DFT results

WMo2S6 (tungsten molybdenum sulfide), neutral S vacancy in a sheet, 36 atoms per supercell by DFT (PBE) → ionization potential 5.79 eV
HfSTe, nanosheet, at an in-plane biaxial strain of +2.4% by DFT (PBE) → ionization potential 4.64 eV
HfSiO4 (110) (#141), thickness t = 7.0 Å by HSE06@PBE → ionization potential 9.13 eV
ZrTiO4 (zirconium titanium oxide) (#4), (001) face, thickness t = 15.4 Å by vdW-DF-C09 → ionization potential 4.13 eV
Na3PS4, (001) surface slab, approximately 14 Å thick, indexed in the unit cell of the ordered structure by WC → ionization potential 5.72 eV
CdP2SnS6 (#148), nanosheet, 1L nanosheet by PBE+D2 → ionization potential 5.71 eV
Al2CO (11-20) (#187), thickness t = 6.9 Å by HSEsol → ionization potential 5.90 eV
SiC (10-10) (#194), thickness t = 5.0 Å by r2SCAN+rVV10 → ionization potential 5.99 eV [measured: SiC (cubic, F-43m): ionisation energy 7 eV (photoemission threshold)]
Ga2SeS (#160), nanosheet, 2L by r2SCAN+rVV10 (remark: doubtful) → ionization potential 5.76 eV
Zn2PI (#160), nanosheet, 4L by r2SCAN+D3(BJ) (remark: doubtful) → ionization potential 3.98 eV
SnPtS4 (tin platinum sulfide) (#10), nanosheet, 1L nanosheet by PBE+D3(BJ) → ionization potential 6.08 eV
GaIn2PAs2 (100) (#44), thickness t = 8.4 Å by DFT (PBE) → ionization potential 4.98 eV
Sn2GeSi (11-20) (#156), H-capped slab of thickness 6.4 Å by DFT (PBE) → ionization potential 5.00 eV
BN (#187), nanosheet, 3L by rev-vdW-DF2 → ionization potential 5.95 eV
ScAgS2 (scandium silver sulfide) (#160), (11-20) face, thickness t = 7.4 Å by RPBE → ionization potential 5.54 eV
fcc LaH3 (110), thickness t = 7.8 Å by DFT (PBEsol) → ionization potential 2.76 eV